When NiZnGa4 (I4/mcm) is calculated with r2SCAN meta-GGA, the atomic volume is 15.2 A^3/atom.

When InSrKBr₆ (P-31c) is calculated with r2SCAN+rVV10, the d_NN(In–Br) is 2.69 angstrom, the d_NN(Sr–Br) is 3.04 angstrom and the d_NN(K–Br) is 3.23 angstrom.

When SnPt₃La₂Ge₄ (P-4m2) is calculated with r2SCAN meta-GGA, the imaginary part of the interband dielectric function at 3 eV is 16 and the imaginary part of the interband dielectric function at 5 eV is 8.2.

We ran r2SCAN meta-GGA on Pd₄BaB (P6/mmm) and found that its ρλ figure of merit along the worst transport axis is 28.1 ×10⁻¹⁶ Ω m².

When Cu₂ErSi₂ (I4/mmm) is calculated with r2SCAN meta-GGA, the average Bader volume of Er is 15.2 Å3, the average Bader volume of Cu is 13.7 Å3 and the average Bader volume of Si is 16.9 Å3.

We ran r2SCAN+rVV10 on Ti₂Y₂O₅Te₂ (I4/mmm) and found that its lightness (L*) is 59, its colour parameter a* is -3, its CIELAB yellow-blue coordinate b* is 0.00 and its C* is 3.

We ran r2SCAN+rVV10 on Np-237 Mossbauer data on Np₂CeK₃S₆ (C2/m) and found that its chemical isomer shift of neptunium with respect to NpAl₂ is 21 mm/s.

We ran r2SCAN meta-GGA on ordered In₀.₅Ga₀.₅S (I4/mcm) and found that its K/G is 1.48, its longitudinal wave velocity is 4.08 km/s, its v_t is 2.43 km/s, its Debye sound velocity v_D is 2.69 km/s, its θ_Debye is 282 K and its minimum lattice thermal conductivity κ_min is 0.62 W/m-K.

When CeGeOSe₂ (P2₁/m) is calculated with r2SCAN meta-GGA, the atomic volume is 20.6 A^3/atom.

When CuPtRhFe (F-43m) is calculated with r2SCAN meta-GGA, the logarithmic volume derivative of the magnetic moment is 0.28 and the bulk modulus is 219 GPa.

We ran r2SCAN meta-GGA on AlMnLa₂S₆ (P2₁/c) and found that its density-of-states mass of conduction electrons is 6.0 m_0, its effective density of states for electrons at T = 300 K is 3.7e+20 per cm³, its energy of the next same-spin conduction band above the lowest conduction band is 0.00 eV, its hole effective mass is 0.73 m_0, its valence band DOS mass is 0.77 m_0 and its VB effective density of states at 300 K is 1.7e+19 per cm³.

We ran r2SCAN meta-GGA on Nb₂Sc₄Ge₃C₃ (C2/c) and found that its d_NN(Nb–C) is 2.14 angstrom, its d_NN(Sc–C) is 2.30 angstrom and its first-neighbor distance r(Ge–Ge) is 2.77 angstrom.

When Cs₂BaO₄ (I-42d) is calculated with r2SCAN meta-GGA, the K_0 is 30 GPa.

When HfY₂Rb₂Se₆ (C2/m) is calculated with r2SCAN+rVV10, the electric field gradient (EFG) V_zz at rubidium nuclei is -5.01 ×10²¹ V/m², the rubidium electric field gradient (EFG) asymmetry parameter is 0.18, the magnitude of the Rb quadrupole coupling constant is 16.2 MHz, the highest NQR transition frequency for Rb is 8.14 MHz, the electric field gradient (EFG) V_zz at yttrium nuclei is 0.99 ×10²¹ V/m² and the yttrium electric field gradient (EFG) asymmetry parameter is 0.25.

We ran r2SCAN meta-GGA on In₅Ir₄Ni (P4/mmm) and found that its lightness (L*) is 73, its colour parameter a* is 3, its CIELAB yellow-blue coordinate b* is 5 and its C* is 6.

We ran r2SCAN meta-GGA on Ga₄Pt₅Pd₄ (I4/m) and found that its DOS(E_F) is 0.38 per eV per atom.